* first transition state in the aqueous cleavage of the Si-Si bond of Si(OH)3-SiH3 (a cluster model of silicon) by HF with HCl, 3 further explicit waters, etchant at 1 mol/L, its parts already together, associative path; at this point: Si-F forms and H transfer: ωB97M-V/SMD//B3LYP-D4 Si–Si(leaving group) Wiberg bond index 0.91, intrinsic atomic orbital partial charge on the central silicon atom 1.51 e, intrinsic atomic orbital (IAO) charge of the departing silicon 0.35 e, bond order (Wiberg) of the nascent Si–F bond 0.19
* the reaction SiH3Cl* → SiH2Cl* + H* on Si-terminated HfSi(210) (axes b < c < a): r²SCAN+rVV10//rev-vdW-DF2 (remark: not checked against measurements) reaction energy at infinite separation of the adsorbed species 0.07 eV
* monoclinic Ga2O3, magnesium-on-gallium substitution, ground-state structure at each charge state q: DD-r²SCAN (remark: not checked against measurements) (+/0) thermodynamic transition level above the valence band edge 1.05 eV, shift per unit pressure of the (+1/0) defect level measured from the valence band edge, ET − EV -10 meV/GPa, d[EC − ε(+1/0)]/dP 55 meV/GPa
* 4H-SiC (space group No. 186), tungsten interstitial: r²SCAN with HSE06 band edges (remark: a lower state may be missing) zero-phonon transition energy for electron capture by the q = +2 defect 1.77 eV, Franck-Condon shift dFC for capture of an electron by a center of charge +2 0.44 eV, ⟨ħω⟩ (e⁻ capture, initial q = +2) 70 meV, classical NMP barrier (e⁻ capture, initial charge state +2) 1.01 eV, PL FWHM (300 K, electron capture, initial charge +2) 0.44 eV
* reaction Ru(C6H6)(chd)* → Ru(cyclo[CCHCHCHCHCH])(chd)* + H* on Ru(0001), chd: 1,3-cyclohexadiene: harmonic transition-state theory on RPBE//rev-vdW-DF2 log10 of the reverse rate coefficient in s⁻¹ per surface site at 300 °C, for unit coverages of the reacting species -6.7, log10 of the reactive sticking coefficient at 300 °C -10.1
* single In impurity in organosilicate low-k glass (SiCOH) with one methyl group for each three Si, ensemble mean over amorphous models, lowest-energy site in each: DD-PBE0 on r²SCAN geometries (remark: not checked against measurements; the glass is a bond-switching model) (2+/+) thermodynamic transition level above the valence band edge 2.06 eV, (+/0) thermodynamic transition level above the valence band edge 6.93 eV
* monoclinic HfO2, palladium-on-hafnium substitution, total spin moment of 1 μB in the -1 charge state and 0 μB in the -2 charge state, with a metastable structure in the -1 charge state: HISS (remark: a lower electronic state was found; the carrier changes its orbital on the way; from an extrapolated curve; such barriers missed their lab check, and real ones can be far lower) classical e⁻ capture barrier (CCD curve crossing, q_initial = -1) 0.82 eV
* a-In–Ga–Zn–O with cation ratio In:Ga:Zn = 10:1:1, O atom (neighbours Ga at 1.85 Å (which has 4 O), In at 2.10 Å (6 O), In at 2.18 Å (6 O)), pristine structure from quench run 2, 1 eV line broadening, absolute energy scale set by the measured peak of ZnO: r²SCAN with half a core hole (remark: such values missed their lab check; a learned potential made the glass) O K-edge onset energy (σ = 0.25 Mb) 531.82 eV, O K-edge XAS centroid (528–548 eV) 538.66 eV, E_peak (O K-edge XAS, peak 1 of 3) 533.6 eV, energy of the 2nd of 3 maxima in the oxygen K-edge X-ray absorption spectrum 537.0 eV, energy of the 3rd of 3 peaks in the O K-edge XAS spectrum 540.7 eV
* TiN (space group No. 225), He bound to the N vacancy: r²SCAN+rVV10 on rescaled r²SCAN geometries (remark: not checked against measurements) log₁₀ cv for 50% He trapping at 100 °C (cv in vacancies per host atom) -23.1, log₁₀ cv for 50% He trapping at 400 °C (cv in vacancies per host atom) -13.5, log₁₀ cv for 50% He trapping at 800 °C (cv in vacancies per host atom) -9.0
* single NO molecule interacting with a perfect freestanding hexagonal SiO2 bilayer: r²SCAN+rVV10 (remark: r2SCAN+rVV10 missed its lab check on the few such cases measured) ΔE (free gas → permeation TS) 0.39 eV, adsorption energy (in its physisorption well on the way out, negative if bound) -0.148 eV, adsorption energy (in its physisorption well on the way in, negative if bound) -0.116 eV, E(in-pore minimum) − E(sheet) − E(free gas) -0.196 eV, barrier to pass through the sheet from its deepest physisorption well 0.54 eV, barrier Eb from the well in the pore to the highest-energy point of the transit 0.59 eV
* amorphous In-Zn-O with In:Zn = 1:3, O atom (bonded to 2 In and 2 Zn at 2.06 to 2.20 Å), defect-free, melt-quenched sample 1: LAK on r²SCAN geometries (remark: such values missed their lab check; a learned potential made the glass) ¹⁷O quadrupole coupling constant (C_Q) -3.45 MHz
* F⁺ fragment ion production via e⁻ + CHF2O → HCOF + F⁺ + 2e⁻ in the gas phase, parent molecule: difluoromethoxy radical: r²SCAN-D4//ωB97X-D3(BJ) (remark: not checked against measurements) thermochemical threshold at 0 K 18.84 eV
* phosphorus-doped 4H-SiC (P6_3mc) with [P_C] = 3.8×10²⁰ cm⁻³ (0.781% of that sublattice), neutral dopant in a periodic supercell, quasi-cubic site with 4 Si neighbors, undoped r2SCAN lattice parameters, 3m site symmetry, without SOC: TASK on r²SCAN geometries (remark: not checked against measurements; another form is close in energy, and other methods may prefer it) Fermi level position above the CBM (pristine host, same electron density, compensating jellium) 0.246 eV
* polar Pca2₁ ZrO2 with anion-site N at 3.12% and charge-compensating O vacancies at 1.56% of the O sites, single-domain (111)-oriented film, 0% biaxial strain, Zr32O61N2 supercell, axis 1 along the long axis, axis 3 along the polarization referenced to fluorite: PBEsol (remark: not checked against measurements) stiffness tensor element c11 364 GPa, stiffness tensor element c22 374 GPa, stiffness tensor element c33 374 GPa, stiffness tensor element c23 130 GPa, stiffness tensor element c13 116 GPa, stiffness tensor element c12 146 GPa
* bare a-InGaZnO4, reaction HfCl3* → HfCl2* + Cl* (further dissociation; following HfCl4 → HfCl3* + Cl*; the grafted Hf is bonded to three O of the surface), computational cell spanning 1.16 nm^2: RPBE//r²SCAN+rVV10 (remark: not checked against measurements; one patch of a glass that a learned potential made; other bonds change too) reaction energy 0.17 eV
* GaN (space group No. 186), N-site As at an a+c mixed threading dislocation (TMD), Burgers vector b = 1/3⟨11-23⟩, ξ ∥ [0001], glide plane (1-100), most stable core structure found, defect spacing of 10.4 Å along the dislocation line: HSE06 on r²SCAN geometries (remark: not checked against measurements) most stable charge state at the dislocation core with the Fermi level at mid-gap 0.00 e, most stable charge state in the bulk with the Fermi level at mid-gap 0.00 e, (+2/+1) transition level above the bulk valence band maximum for the defect at the dislocation core 1.33 eV, (+1/0) transition level above the bulk valence band maximum for the defect at the dislocation core 1.33 eV, ε(+1/0) − E_VBM in the bulk 0.36 eV